Ti3PtN [Pm-3m]
functional: r2SCAN meta-GGA
shear modulus: 112 GPa
Young's modulus: 287 GPa

orthorhombic MgZn2TeSe2 [Cmc21]
functional: r2SCAN+rVV10
formation energy: -0.89 eV per atom

tetragonal CaGd2Mg2Si3O12 [I41/acd]
functional: r2SCAN meta-GGA
remark: the magnetic order is undecided
largest atomic moment: 6.87 μB
magnetisation: 0.00 T
lead of parallel spins over the best other order: 0.0 meV per magnetic atom

GaSiSe [R-3m]
functional: vdW-DF-cx
volume: 23.2 Å³ per atom

cubic PdAl2 [Im-3m]
functional: r2SCAN meta-GGA
bulk modulus: 121 GPa

monoclinic Cu15Al16Si4O40 [Cm]
functional: r2SCAN+U+rVV10
remark: the magnetic order is undecided
largest atomic moment: 0.17 μB
magnetisation: 0.01 T
size of the spin polarisation at Fermi level: 100 %
lead of parallel spins over the best other order: 0.0 meV per magnetic atom

cubic Lu2ZnSe4 [Fd-3m], (310) face
functional: r2SCAN meta-GGA
surface energy: 0.67 J/m²

CuSiO3 [C2/m], (10-1) surface
functional: r2SCAN+U+rVV10
surface energy: 0.15 J/m²